- orthorhombic GeSe, neutral Ge vacancy, Ge-rich chemical potentials: r²SCAN+rVV10 energy of formation 1.35 eV